Computed values

formula  system  method  remark  energy change per hydrogen atom absorbed from H$_2$ gas (negative if energy is released) [eV]  energy relative to the adsorbed state H* [eV]
H absorbed interstitially just under the (111) surface of Cu  H: 2.0 at./nm², strongest-binding site 2.15–4.3 Å deep  RPBE on rescaled rev-vdW-DF2 geometries  the same calculation in rev-vdW-DF2 missed its lab check on pure metals  0.60  0.67